Calculations on the reaction Si2H6(g) → Si2H5* + H* (dissociative adsorption; Si2H5 goes to the Ge atom and H to the Si atom) at the two atoms of one dimer (bare Si and bare Ge) on clean Si0.5Ge0.5(001)-(2×1), coherently strained to the Si lattice constant (−2.0%) (2.36 nm² cell) with transition-state theory on RPBE//r²SCAN+rVV10 (remark: r2SCAN+rVV10 missed its lab check on barriers; one random arrangement of the alloy) yield a base-10 logarithm of the per-site rate (s⁻¹, per free site) of barrier crossing from the gas at 1 Torr and 400 °C of -1.8, a base-10 logarithm of the per-site rate (s⁻¹, per free site) of barrier crossing from the gas at 1 Torr and 600 °C of -0.9, a base-10 logarithm of the per-site rate (s⁻¹, per free site) of barrier crossing from the gas at 1 Torr and 800 °C of -0.3 and a base-10 logarithm of the per-site rate (s⁻¹, per free site) of barrier crossing from the gas at 1 Torr and 1000 °C of 0.1.

Calculations on Mo interstitial in hydrogenated amorphous silicon carbonitride (a-SiCN:H, 21 at.% H) (charge +3, Fermi level at mid-gap, mean over cells' lowest sites) with r²SCAN (remark: not checked against measurements; the glass is a bond-switching model; the guest binds to a flaw of the glass in some cells; the glass settled further in some cells) yield a solution energy referenced to bulk Mo of 4.53 eV and a formation energy with μ_Mo set to the energy of an isolated Mo atom of -1.09 eV.

With HSE, we obtain for vanadium (V, which isn't a vacancy) on B's site in BN (F-43m) (charge +1, spin 1/2, about D2d symmetry, nucleus: B with 4 N at 1.56 to 1.57 Å, 3.62 Å from the atom with the most spin, mean of 4 alike) (remark: in a test radical the isotropic part was over 25% off the all-electron value) a smallest-magnitude principal value of the ¹¹B hyperfine tensor of -0.40 MHz, an intermediate-magnitude principal value of A(¹¹B) of -0.43 MHz, a ¹¹B principal hyperfine component A_zz (largest in magnitude) of 1.39 MHz and a core-polarization correction to the ¹¹B Fermi-contact hyperfine coupling of 0.00 MHz.

With DD-PBE0 on HSE06 geometries, we obtain for Pt on Ga's site in zinc-blende GaAs (F-43m) (charge +1, spin 1, about Cs symmetry, nucleus: As with 1 Pt at 2.44 Å and 3 Ga at 2.47 to 2.48 Å, 2.44 Å from the atom with the most spin) (remark: the ground state is unsure; sensitive to the k-mesh) an arsenic-75 quadrupolar coupling constant C_Q of 27.4 MHz and a ∫(ρ↑ − ρ↓) dV over the atom's Voronoi cell of 0.233 electrons.

With GGA-PBEsol, we obtain for the band of the umbrella of CH3 bonded to C (one mode per cell) at the reacting site after the step O-H* + Si(nPr)Cl3 → O-Si(nPr)Cl2* + HCl on hydroxylated monoclinic HfO2(-111), with 2.3 terminal OH and 2.3 bridging OH per nm² (1.3 nm² cell) (remark: not checked against measurements; the product may have lower forms; rough, from few k-points) an absolute IR intensity A per cell (E ∥ surface, both directions summed) of 0.7 km/mol.

With LAK ΔSCF on r²SCAN geometries, we obtain for an O atom (neighbours Ga at 1.81 Å (which has 4 O), Zn at 1.92 Å (4 O), Zn at 1.97 Å (4 O)) in amorphous In-Ga-Zn-O (In:Ga:Zn = 1:3:6) (defect-free, quenched sample 8) (remark: not checked against measurements; a learned potential made the glass) an E_B(O 1s) − ⟨E_B(O 1s, defect-free film)⟩ of -0.12 eV.

Calculations on Si–N bond rupture upon H3PO4 attack on the silicon nitride model compound Si(NH2)2(OH)-NHSiH3 in aqueous media (6 further explicit waters, etchant at 1 mol/L, associative path) with r²SCAN-D4/SMD//B3LYP-D4 (remark: this method missed its lab check; the change with temperature is unreliable; probably overstates the barrier, as another protonated group would leave first; another path, with a much lower barrier, may be taken instead; ωB97M-V's Si-N barriers are far below those from measured etch rates) yield a log10 of the per-bond transition state theory rate in s⁻¹ at 80 °C in 1 M etchant of 6.2 and a log10 of the per-bond transition state theory rate in s⁻¹ at 160 °C in 1 M etchant of 7.6.

Calculations on an N DB with two Si back bonds and one Ga back bond near the Si3N4/Al0.25Ga0.75N interfaces on the polar faces (1.5 Å into the amorphous Si3N4 from interface 1, the metal face, (0001), of Al0.25Ga0.75N against Si3N4, total charge 0, reaction: N-H → bare N + H on a nearby anion) with r²SCAN + transition-state theory with a kT/h prefactor (remark: one path at one site in one model; not checked against measurements) yield a log10 of the zero-point-energy-corrected forward reaction frequency in Hz (s⁻¹) at 125 °C of 10.3 and a log10 of the zero-point-energy-corrected forward reaction frequency in Hz (s⁻¹) at 400 °C of 11.6.

With HSE, we obtain for a defect pair of Al-site Si and Al-site Zn in corundum (alumina) (charge +1, spin 1/2, about C1 symmetry, nucleus: Zn with 6 O at 1.92 to 2.24 Å, part of the defect, 2.07 Å from the atom with the most spin) (remark: the isotropic part lacks core polarization) an isotropic part of the zinc-67 hyperfine coupling of -75.2 MHz and a b(⁶⁷Zn) (hyperfine convention A∥ = a + 2b) of -19.4 MHz.

With PBEsol on HSE06 geometries, we obtain for vanadium (V, which isn't a vacancy) on Si's site next to a vacancy of C in 4H-SiC (P63mc) (4H polytype, charge 0, spin 1/2, on the hexagonal site of C and the hexagonal site of Si, about Cs symmetry, nucleus: Si with 3 C at 1.88 to 1.93 Å, 2.72 Å from the atom with the most spin) a ∫(ρ↑ − ρ↓) dV over the atom's Voronoi cell of -0.052 electrons.

Calculations on Ga on In's site next to Hf on In's site in bixbyite In2O3 (Ia-3) (charge +1, on the In site with 6 O at 2.18 Å and the In site with 6 O at 2.13 to 2.23 Å, atom: O with 1 Hf at 2.06 Å, 1 Ga at 2.13 Å and 2 In at 2.28 to 2.29 Å, 2.1 Å from the defect) with r²SCAN ΔSCF (remark: such values missed their lab check) yield an E_B(O 1s) − E_B(O 1s, perfect crystal) of 0.41 eV, an initial-state O 1s binding-energy shift with respect to the pristine crystal of 0.34 eV and a final-state contribution to the O 1s core-level shift relative to the perfect crystal of 0.07 eV.

With r²SCAN, we obtain for a defect pair of Zr-site Sc and a missing O atom in monoclinic zirconia (charge -1, on the O site with 4 Zr at 2.15 to 2.27 Å) (remark: such values missed their lab check) an initial-state ΔBE(O 1s) vs. defect-free crystal (single atom at r = 2.1 Å from defect center) of -0.34 eV, an initial-state ΔBE(O 1s) vs. defect-free crystal (single atom at r = 2.2 Å from defect center) of -0.37 eV, an initial-state ΔBE(O 1s) vs. defect-free crystal (single atom at r = 2.3 Å from defect center) of -0.39 eV, an initial-state ΔBE(O 1s) vs. defect-free crystal (single atom at r = 2.4 Å from defect center) of -0.34 eV, an initial-state ΔBE(O 1s) vs. defect-free crystal (single atom at r = 2.9 Å from defect center) of -0.10 eV and an initial-state ΔBE(O 1s) vs. defect-free crystal (single atom at r = 3.0 Å from defect center) of -0.37 eV.

Calculations on a defect pair of Si-site Mg and Si-site Mg in low quartz (silica) (in its lowest form at each charge) with HSE (remark: the supercell may bias an open shell's anisotropy; depends on the cell's size; it may have changed its form; not checked against measurements) yield a CTL (-1/-2) referenced to the valence band edge, -2% in-plane biaxial strain on (001) of 3.949 eV and a defect level E(-1/-2) − E_v in the most stable orientation, uniaxially stressed along [100] to -1% strain of 4.110 eV.

Calculations on a Ga atom (with a share of the trapped electrons; neighbours O at 1.90, 1.90 and 1.95 Å; nearest metal Ga at 2.56 Å; 1.46 Å from the defect) at an O vacancy with one H 2.9 Å away (charge -1; as H on metal; the missing O was bonded to 3 Ga; the metals nearest to the vacant site are Ga at 1.5 Å, Ga at 1.6 Å, Ga at 2.1 Å, Ga at 3.1 Å and Ga at 3.5 Å) in amorphous ternary oxide containing gallium and zinc in a mole ratio of 5 to 1 with HSE06 ΔSCF on r²SCAN geometries (remark: not checked against measurements; a learned potential made the glass; metals trap two of the electrons; without the cell's charged background, about 0.2 eV higher per unit of positive charge) yield an E_B(Ga 2p) − ⟨E_B(Ga 2p, defect-free film)⟩ of -0.41 eV.

Calculations on the reaction Si-O + HBr → Si-Br + H-O of one molecule with one Si-O bond in amorphous La2Si2O7 (at one 1.68 Å bond picked for a low transition state, with the attacked Si bonded to 4 O, and the leaving O to 2 Si and 1 La at angles of 115° and 122° to the bond) with r²SCAN on r²SCAN+rVV10 geometries (remark: the same calculation in r2SCAN+rVV10 missed its lab check on reaction energies; a learned potential made the glass; other bonds change too; the search is unsure in glasses with a metal; the molecule splits at another bond first) yield a ΔE_r with respect to the isolated gas molecule and the empty glass host (exothermic if < 0) of 1.15 eV.

With RPBE//rev-vdW-DF2, we obtain for the reaction SiH2I2* → SiHI2* + H* on Si-terminated NiSi2(111) precovered with 1.7 PF3 per nm² (1.15 nm² cell) (remark: not checked against measurements; an adsorbed state may be short-lived) an energy change of the surface reaction, each species adsorbed on its own of -0.91 eV.

Calculations on the gas-phase conversion of Al(C2H5)I2 to AlI3 via protonolysis by HI with release of C2H6 with PBE0-D3(BJ)//ωB97X-D3(BJ) yield a molar reaction enthalpy Δ_rH at T = 298 K of -138.7 kJ/mol.

With optB88-vdW//rev-vdW-DF2, we obtain for the reaction AlH(CH3)2I* + Cu* → AlH(CH3)I* + Cu(CH3)* on Al/Cu-terminated η2-CuAl(001) (axes b < c < a) (remark: the same calculation in rev-vdW-DF2 missed its lab check) an activation energy relative to the separately adsorbed reactants of 0.83 eV.

With r²SCAN+rVV10, we obtain for a shorted metal-ferroelectric-metal structure of Pca2_1 Hf0.5Zr0.5O2(111) with Ru(0001) as top and bottom electrodes (6 cation planes thick, ordered alloy, hcp Ru strained to fit the film, abrupt single-domain model, polarization counted from cubic fluorite, with Pt in place of the metal of the electrode's first plane at its top interface, polarized toward the top interface, planes counted from the interface that the polarization points away from) (remark: not checked against measurements) an electronic density of states D(E_F) in cation layer 1 of 0.078 per eV per cation, an electronic density of states D(E_F) in cation layer 2 of 0.0044 per eV per cation, an electronic density of states D(E_F) in cation layer 3 of 0.00021 per eV per cation, an electronic density of states D(E_F) in cation layer 4 of 0.00017 per eV per cation, an electronic density of states D(E_F) in cation layer 5 of 0.0027 per eV per cation and an electronic density of states D(E_F) in cation layer 6 of 0.044 per eV per cation.

With r²SCAN, we obtain for an O atom (bonded to 3 Ga; 3.90 Å from the defect) at interstitial H (charge -1; as a hydroxyl; nearest metals Zn at 2.4 Å, Ga at 2.4 Å, Zn at 2.4 Å, Zn at 2.6 Å and Ga at 3.2 Å) in amorphous ternary oxide containing gallium and zinc in a mole ratio of 1 to 1 (remark: not checked against measurements; a learned potential made the glass; metals trap two of the electrons; includes a lasting rearrangement of the glass; without the cell's charged background, about 0.2 eV higher per unit of positive charge; with the core hole its sign may differ) an O 1s BE shift (initial state only) vs. mean O BE of the defect-free film of 0.29 eV and an initial-state oxygen 1s core-electron binding energy minus that of the same atom without the defect of 0.08 eV.

With B3LYP-D4/C-PCM, we obtain for the first intermediate in the aqueous cleavage of the Zr-O bond of Zr(OH)3-OZr(OH)3 (a cluster model of ZrO2) by HF2⁻ (1 further explicit water, etchant at 1 mol/L, a path on which the metal first binds the new group; at this point: with the bond whole and a new group other than water on the metal) a Zr–O(leaving group) distance of 1.974 angstrom, a zirconium–fluorine distance in the new bond of 2.005 angstrom and a ∠(new ligand–central atom–leaving group) of 98 °.

Calculations on N on Si's site near the interface of pseudomorphic Si0.75Ge0.25 on Si(001) (0.3 Å into the Si from interface 1, at a site bonded to 4 Si, Fermi level at the VBM of Si0.75Ge0.25, against N2 molecules and Si) with r²SCAN (remark: one site in one model; not checked against measurements) yield a formation energy (q = +1) of 1.53 eV, a formation energy (q = 0) of 1.39 eV and a formation energy (q = -1) of 1.79 eV.

With r²SCAN+rVV10, we obtain for planar-constrained hexagonal h-ZnO doped with La on 12.5% of cation sites and charge-balanced by 6.25% cation vacancies (stress-free, one quasi-random Zn39La6O48 cell) a V per cation of 23.89 Å3 and an axial ratio of 1.342.

With HSE, we obtain for a Ge dangling bond (backed by three Si) with added OH near the interface of SiO2 on relaxed Si0.75Ge0.25(001) (0.6 Å into the Si0.75Ge0.25 from interface 2) (remark: one site in one model; shallow levels aren't counted; a lower structure may be missing) a charge state stable throughout the band gap of Si0.75Ge0.25 of 0.00 e.